Calculated properties

Q: What does N12 give for ZnCa3(100) (Pnma) (7.9 Å thick)?
A: The density of states within about 0.2 eV of the Fermi level is 1.116 states/eV per atom.

Q: What does r2SCAN-L give for NbHf2CN2 (I4mm)?
A: The calculated band gap is 0.00 eV.

Task: estimate the HSEsol result for CdMgSSe(100) (Pmn2_1) (6.2 Å thick).
Answer: electron affinity 3.39 eV

Task: estimate the PBEsol result for the (010) surface of La3Pt2Ge4 (C2/m) (4.3 Å film).
Answer: work function 3.96 eV

Q: What does PBEsol give for SnPd5(110) (Cmme) (6.8 Å thick)?
A: The density of states within about 0.2 eV of the Fermi level is 1.044 states/eV per atom.

Q: What does PBEsol+DMFT give for CrZrTaC3 (Imm2)?
A: The largest lasting moment of a d shell in the paramagnet is 1.825 μB and the largest instantaneous moment of a d shell is 2.506 μB.

Task: estimate the HISS result for Ag2Ti(10-11) (P6/mmm) (4.5 Å thick).
Answer: calculated band gap 0.00 eV

Q: What does PBEsol give for an In-on-Al substitution (In_Al) in pseudobrookite-type TiAl2O5 (1 in every 12 substituted) (remark: doubtful: the cell isn't fully relaxed)?
A: The substitution energy is 4.57 eV.

Task: estimate the BEEF-vdW result for neutral Pt on the Al site (Pt_Al) in Al4Ni2PtRu (P4/mmm) (supercell size: 32 atoms, reference: pure elements) (remark: doubtful: it includes the strain energy of another functional's geometry).
Answer: formation energy 1.12 eV

Task: estimate the PBEsol result for ordered Hf0.5Ti1.5Cu (P4mm).
Answer: lowest optical phonon at the zone centre (negative if imaginary) 88.30 cm⁻¹

Q: What does HSE06 give for AgPdPtB(11-20) (R3m) (9.2 Å thick)?
A: The calculated band gap is 0.00 eV.

Q: What does HSE06+D3(BJ) give for the neutral I vacancy (V_I) in YHBrI (P-6m2) (periodic cell with 32 atoms)?
A: The calculated widest gap near the Fermi level is 2.171 eV, the calculated gap between filled and empty levels is 1.189 eV, the net spin moment of the cell is 1 μB and the largest spin moment on one atom is 0.142 μB.

Task: estimate the HSE06 result for BiSn2Cu3(10-10) (P6_3/mmc) (7.3 Å thick) (remark: doubtful).
Answer: work function 4.37 eV

Task: estimate the HSE03 result for RhAgAuZn3 (I4/mmm).
Answer: calculated band gap 0.00 eV

Task: estimate the r2SCAN result for Co6Ir6MoNb3 (Imm2).
Answer: magnetic moment 0.40 μB/atom

Task: estimate the MACE-MPA-0 (machine-learned potential) result for PbGeO4 (Pnc2).
Answer: volume 12.0 Å³/atom